Simulation summary

* IrO2 (P42/mnm): vdW-DF3-opt2 crystallographic density D_x 11.60 g/cm³, decomposition energy ΔE_d (compound minus competing phases) -196 meV atom⁻¹, density of states at the Fermi level 0.48 per eV per atom [expt.: density = 11.66 g/cm³ (tetragonal)]
* Y4PdTl12 (Im-3m): r2SCAN crystallographic density D_x 10.94 g/cm³, decomposition energy ΔE_d (compound minus competing phases) 87 meV atom⁻¹, E_coh 2.94 eV/atom, density of states at the Fermi level 0.30 per eV per atom
* Tl2ZnI4 (P21): r2SCAN crystallographic density D_x 5.69 g/cm³, decomposition energy ΔE_d (compound minus competing phases) -9 meV atom⁻¹, E_coh 2.27 eV/atom
* HO4SeTl3 (R3m): r2SCAN crystallographic density D_x 6.96 g/cm³, decomposition energy ΔE_d (compound minus competing phases) 27 meV atom⁻¹, E_coh 3.37 eV/atom
* As2P7Sn12 (P-3m1): r2SCAN crystallographic density D_x 5.96 g/cm³, E_coh 3.28 eV/atom, density of states at the Fermi level 0.23 per eV per atom
* AuBr2Cl (Pnnm): r²SCAN+rVV10 crystallographic density D_x 5.36 g/cm³, E_coh 2.24 eV/atom
* SrTl2Sn (P4/mmm): r2SCAN crystallographic density D_x 8.56 g/cm³, decomposition energy ΔE_d (compound minus competing phases) 64 meV atom⁻¹, E_coh 2.64 eV/atom, density of states at the Fermi level 0.54 per eV per atom
* CaLi2Pt2 (I4/mmm): r2SCAN crystallographic density D_x 8.16 g/cm³, E_coh 3.92 eV/atom, density of states at the Fermi level 0.16 per eV per atom
* Ge2HgY2 (P4/mbm): r2SCAN crystallographic density D_x 7.76 g/cm³, decomposition energy ΔE_d (compound minus competing phases) 8 meV atom⁻¹, E_coh 4.07 eV/atom, density of states at the Fermi level 0.36 per eV per atom
* BiTaSe2 (P-6m2): r2SCAN crystallographic density D_x 9.37 g/cm³, E_coh 4.48 eV/atom, density of states at the Fermi level 0.284 per eV per atom
* 2H-MoTe2 (P63/mmc): r²SCAN+D4 crystallographic density D_x 7.51 g/cm³, decomposition energy ΔE_d (compound minus competing phases) -79 meV atom⁻¹ [expt.: density = 7.7 g/cm³]
* Ba2In2O5 (Ima2): r2SCAN crystallographic density D_x 6.33 g/cm³, decomposition energy ΔE_d (compound minus competing phases) 1 meV atom⁻¹, E_coh 4.88 eV/atom
* Li2TeCl6 (P-31m): vdW-DF-cx crystallographic density D_x 2.75 g/cm³, decomposition energy ΔE_d (compound minus competing phases) -3 meV atom⁻¹
* LiThCd2 (Fm-3m): PBEsol crystallographic density D_x 8.15 g/cm³, density of states at the Fermi level 0.61 per eV per atom
* HgO2 (mercury peroxide) (C2/m): optB86b-vdW crystallographic density D_x 8.24 g/cm³, decomposition energy ΔE_d (compound minus competing phases) 264 meV atom⁻¹
* AcGeBi (Cmcm): r²SCAN+rVV10 crystallographic density D_x 9.18 g/cm³, decomposition energy ΔE_d (compound minus competing phases) 48 meV atom⁻¹, E_coh 4.29 eV/atom, density of states at the Fermi level 0.25 per eV per atom
* BaCsI3 (Cmcm): r²SCAN+rVV10 crystallographic density D_x 4.27 g/cm³, decomposition energy ΔE_d (compound minus competing phases) 48 meV atom⁻¹, E_coh 3.42 eV/atom [expt.: BaCsI3 (phase not stated): density = 4.8 g/cm³ (single crystal, Eu-doped)]
* PtSc (P213): r2SCAN crystallographic density D_x 10.85 g/cm³, decomposition energy ΔE_d (compound minus competing phases) 109 meV atom⁻¹, E_coh 6.06 eV/atom, density of states at the Fermi level 0.33 per eV per atom
* NaIO3 (sodium iodate) (Pnma): r2SCAN crystallographic density D_x 4.45 g/cm³, decomposition energy ΔE_d (compound minus competing phases) -95 meV atom⁻¹, E_coh 3.13 eV/atom [expt.: density = 4.277 g/cm³ (orthorhombic)]
* Bi2Na4Te (I4/mmm): optB86b-vdW crystallographic density D_x 5.08 g/cm³, decomposition energy ΔE_d (compound minus competing phases) 44 meV atom⁻¹, density of states at the Fermi level 0.30 per eV per atom
* Cu3SeTe3V (R3m): r2SCAN crystallographic density D_x 5.90 g/cm³, decomposition energy ΔE_d (compound minus competing phases) 2 meV atom⁻¹, E_coh 3.58 eV/atom
* AsSiV (I4/mmm): r2SCAN crystallographic density D_x 5.87 g/cm³, decomposition energy ΔE_d (compound minus competing phases) 190 meV atom⁻¹, E_coh 4.35 eV/atom, density of states at the Fermi level 0.44 per eV per atom
* BiLuTe (P4/nmm): rev-vdW-DF2 crystallographic density D_x 9.90 g/cm³, decomposition energy ΔE_d (compound minus competing phases) 34 meV atom⁻¹, density of states at the Fermi level 0.20 per eV per atom
* KNaSe2S (P21): r²SCAN+rVV10 crystallographic density D_x 3.24 g/cm³, decomposition energy ΔE_d (compound minus competing phases) 23 meV atom⁻¹, E_coh 2.98 eV/atom
* PPt2SiSr2 (P-6m2): r2SCAN crystallographic density D_x 7.62 g/cm³, decomposition energy ΔE_d (compound minus competing phases) 74 meV atom⁻¹, E_coh 4.94 eV/atom, density of states at the Fermi level 0.60 per eV per atom
* K4Sn5 (I4mm): r2SCAN crystallographic density D_x 3.28 g/cm³, decomposition energy ΔE_d (compound minus competing phases) 138 meV atom⁻¹, E_coh 2.39 eV/atom
* AlO6RbSi2 (Cc): r2SCAN crystallographic density D_x 3.01 g/cm³, decomposition energy ΔE_d (compound minus competing phases) 41 meV atom⁻¹, E_coh 6.07 eV/atom
* AlCa2Hg (P4/mmm): r2SCAN crystallographic density D_x 4.87 g/cm³, decomposition energy ΔE_d (compound minus competing phases) 57 meV atom⁻¹, E_coh 2.45 eV/atom, density of states at the Fermi level 0.44 per eV per atom
* ClLuO4Sb2 (R-3m): r2SCAN crystallographic density D_x 6.72 g/cm³, decomposition energy ΔE_d (compound minus competing phases) 110 meV atom⁻¹, E_coh 4.78 eV/atom
* F3Sn (R-3): r²SCAN+rVV10 crystallographic density D_x 4.63 g/cm³, decomposition energy ΔE_d (compound minus competing phases) 37 meV atom⁻¹, E_coh 4.14 eV/atom
* BaOs2P2 (I4/mmm): r2SCAN crystallographic density D_x 9.55 g/cm³, decomposition energy ΔE_d (compound minus competing phases) -131 meV atom⁻¹, E_coh 5.79 eV/atom, density of states at the Fermi level 0.34 per eV per atom
* SrB6 (strontium hexaboride) (Pm-3m): r2SCAN crystallographic density D_x 3.45 g/cm³, decomposition energy ΔE_d (compound minus competing phases) -253 meV atom⁻¹, density of states at the Fermi level 0.01 per eV per atom [expt.: density = 3.3 g/cm³]